Ir2NiU [No. 123] by r2SCAN meta-GGA → density 18.13 g/cm³, energy above competing phases 6 meV/atom, cohesive energy 6.63 eV/atom, states at Fermi level 1.17 per eV per atom
Mg2Ag2TeO6 [No. 12] by r2SCAN+rVV10 → volume 13.6 Å³ per atom